Crystal; Space group; Functional; Result
C11b Cr2Al; -; vdW-DF-cx; DOS near EF (about ±0.4 eV) 0.776 states/eV per atom
GaAl2PSb2; Imm2; r2SCAN+D3(BJ)-ATM+SOC; volume per atom 25.7 Å³/atom